Relaxed structures from a DFT study of gaseous MnEt(CO)4; name: tetracarbonyl(ethyl)manganese

They can include metastable forms and fragments. An ion may have rearranged or come apart. Learned potentials proposed many of the starting structures.

The neutral form of MnEt(CO)4 (6 C, 5 H, 1 Mn and 4 O atoms, singlet), relaxed in ωB97X-D3(BJ):
16
pbc="F F F"
Mn -0.04 0.554 -0.109
C -0.422 -1.642 -0.368
C 0.478 -1.224 0.746
H -1.363 -2.119 -0.059
H -0.844 -0.726 -1.005
H 0.055 -2.233 -1.162
H 0.101 -1.43 1.754
H 1.52 -1.547 0.651
C -0.78 1.821 -1.199
O -1.243 2.616 -1.881
C 0.917 1.607 1.005
O 1.545 2.217 1.742
C -1.469 0.651 1.082
O -2.318 0.718 1.84
C 1.463 0.408 -1.2
O 2.403 0.329 -1.838

The cation of MnEt(CO)4 (6 C, 5 H, 1 Mn and 4 O atoms, charge +1, doublet), relaxed in ωB97X-D3(BJ):
16
pbc="F F F"
Mn -0.235 0.351 -0.443
C -0.047 -1.485 0.871
C 0.9 -0.353 1.081
H -0.819 -1.287 0.003
H -0.729 -1.678 1.71
H 0.419 -2.416 0.519
H 1.949 -0.566 0.849
H 0.804 0.171 2.039
C 0.88 1.899 -0.324
O 1.565 2.788 -0.218
C 1.01 -0.451 -1.664
O 1.764 -0.927 -2.355
C -1.594 0.583 -1.889
O -2.352 0.73 -2.705
C -1.422 1.103 0.867
O -2.093 1.539 1.661

The anion of MnEt(CO)4 (6 C, 5 H, 1 Mn and 4 O atoms, charge -1, doublet), relaxed in ωB97X-D3(BJ):
16
pbc="F F F"
Mn -0.025 0.921 -0.135
C -0.374 -2.104 -0.334
C 0.302 -1.062 0.566
H -0.214 -3.148 0.011
H -1.465 -1.946 -0.387
H 0.001 -2.048 -1.371
H -0.074 -1.178 1.599
H 1.385 -1.282 0.623
C -0.529 2.379 -1.052
O -0.848 3.331 -1.641
C 0.894 1.752 1.153
O 1.498 2.262 2.005
C -1.611 0.747 0.746
O -2.585 0.598 1.356
C 1.366 0.531 -1.245
O 2.28 0.246 -1.896

The neutral form of MnEt(CO)3 (5 C, 5 H, 1 Mn and 3 O atoms, singlet), relaxed in ωB97X-D3(BJ):
14
pbc="F F F"
Mn -0.063 0.442 0.404
C 0.86 -0.369 -1.44
C 0.932 -1.17 -0.182
H 0.298 0.672 -1.298
H 0.257 -0.811 -2.245
H 1.82 -0.013 -1.842
H 1.932 -1.221 0.275
H 0.455 -2.155 -0.201
C -1.756 -0.037 0.073
O -2.825 -0.388 -0.143
C -0.516 2.212 0.573
O -0.8 3.316 0.685
C -0.239 -0.052 2.133
O -0.357 -0.425 3.209

The cation of MnEt(CO)3 (5 C, 5 H, 1 Mn and 3 O atoms, charge +1, sextet), relaxed in ωB97X-D3(BJ):
14
pbc="F F F"
Mn -0.746 0.356 -0.224
C 1.848 -0.683 0.661
C 0.809 0.376 1.061
H 1.421 -1.702 0.633
H 2.691 -0.722 1.372
H 2.289 -0.482 -0.331
H 1.267 1.382 1.086
H 0.435 0.188 2.084
C -0.166 -0.363 -2.371
O 0.235 -0.72 -3.352
C -1.983 2.274 -0.663
O -2.504 3.255 -0.798
C -2.43 -1.194 0.252
O -3.165 -1.966 0.591

The anion of MnEt(CO)3 (5 C, 5 H, 1 Mn and 3 O atoms, charge -1, doublet), relaxed in ωB97X-D3(BJ):
14
pbc="F F F"
Mn -0.228 0.368 0.366
C 0.925 -0.329 -1.419
C 0.921 -1.202 -0.201
H 0.269 0.649 -1.305
H 0.462 -0.776 -2.313
H 1.905 0.096 -1.692
H 1.895 -1.298 0.3
H 0.445 -2.183 -0.334
C -1.931 -0.12 0.076
O -3.05 -0.433 -0.041
C -0.496 2.129 0.546
O -0.682 3.278 0.668
C -0.212 0.045 2.106
O -0.221 -0.223 3.243
